Computed values

[CCSD(T)//ωB97X-D3(BJ)] gaseous Rh(NH2), name: amidorhodium (remark: not checked against measurements; not a one-electron transition, so may not be a spectrum's first strong band): vertical photodetachment energy of the anion = 1.01 eV
[r²SCAN-D4//ωB97X-D3(BJ)] gaseous SiF3(OiPr), name: trifluoro(isopropoxy)silane (remark: not checked against measurements; the ion is at best metastable): vertical photodetachment energy of the anion = 1.99 eV
[r²SCAN-D4//ωB97X-D3(BJ)] gaseous SiPhF3, name: trifluoro(phenyl)silane (remark: not checked against measurements; the ion is at best metastable): vertical photodetachment energy of the anion = 0.34 eV
[CCSD(T)//ωB97X-D3(BJ)] gaseous SiH2FCl, name: chlorofluorosilane (remark: not checked against measurements; the ion is at best metastable): vertical photodetachment energy of the anion = 2.22 eV
[CCSD(T)//ωB97X-D3(BJ)] gaseous C2N2, name: cyanogen (remark: not checked against measurements): vertical photodetachment energy of the anion = 0.44 eV
[CCSD(T)//ωB97X-D3(BJ)] gaseous Co(allyl)(CO), name: (allyl)(carbonyl)cobalt (remark: not checked against measurements; spin-contaminated; not a one-electron transition, so may not be a spectrum's first strong band): vertical photodetachment energy of the anion = 1.69 eV
[B2GP-PLYP-D3(BJ)//ωB97X-D3(BJ)] gaseous Ni(NH2), name: amidonickel (remark: not checked against measurements; a ground state's spin is unsure; spin-contaminated; an electronic state is unsure): vertical photodetachment energy of the anion = 1.06 eV
[B2GP-PLYP-D3(BJ)//ωB97X-D3(BJ)] gaseous Fe(CO)4(SMe2), name: tetracarbonyl(dimethyl sulfide)iron (remark: not checked against measurements; spin-contaminated): vertical detachment energy (VDE) of the anion as a loosely bound fragment complex = 2.66 eV
[r²SCAN-D4//ωB97X-D3(BJ)] gaseous Ti(OMe), name: methoxotitanium (remark: not checked against measurements): vertical photodetachment energy of the anion = 0.60 eV
[ωB97M-V//ωB97X-D3(BJ)] gaseous RhH2Cl, name: chlorodihydridorhodium (remark: not checked against measurements): vertical photodetachment energy of the anion = 3.24 eV
[B2GP-PLYP-D3(BJ)//ωB97X-D3(BJ)] gaseous CF3COOH, name: trifluoroacetic acid (remark: not checked against measurements; the ion is at best metastable): vertical photodetachment energy of the anion = 1.18 eV
[B2GP-PLYP-D3(BJ)//ωB97X-D3(BJ)] gaseous BaI, name: barium monoiodide (remark: not checked against measurements; probably a little low, as the bonds to iodine come out too short): vertical photodetachment energy of the anion = 0.99 eV